When AuIn3Sr2 (Cm, No. 8) is calculated with r2SCAN+SOC, the D(E) averaged from about 0.2 eV below to about 0.2 eV above EF is 0.451 states/eV per atom. When the (110) surface of Sc2PdAg (P4/mmm) (14.1 Å film) is calculated with vdW-DF3-opt2 (remark: doubtful: the k-mesh, or the interpolation on it, may be too coarse), the D(E) averaged from about 0.2 eV below to about 0.2 eV above EF is 0.842 states/eV per atom.